compound; method; remark; result
amorphous hafnium aluminum zirconium niobium oxide (Al/(Hf+Al+Zr+Nb) = 0.2, Zr/(Hf+Al+Zr+Nb) = 0.17, Nb/(Hf+Al+Zr+Nb) = 0.07); r²SCAN with HSE06's shift; a learned potential made the glass; "theoretical Tauc band gap 4.94 eV; n(633 nm) 2.053"
amorphous Ge–Sb–Te–Se (42 at.% Ge, 24 at.% Sb, 11 at.% Te and 23 at.% Se); r²SCAN with HSE06's shift; "a learned potential made the glass; this method failed a lab check: Tauc gap, between like materials"; theoretical Tauc band gap 0.377 eV
amorphous tin aluminum tungsten zinc oxide (Al/(Sn+Al+W+Zn) = 0.22, W/(Sn+Al+W+Zn) = 0.19, Zn/(Sn+Al+W+Zn) = 0.1); r²SCAN with HSE06's shift; a learned potential made the glass; "theoretical Tauc band gap 3.67 eV; n(633 nm) 1.986"
amorphous Al58Hf27Si15 oxynitride with 50% N; r²SCAN with HSE06's shift; a learned potential made the glass; "theoretical Tauc band gap 4.08 eV; n(633 nm) 2.049"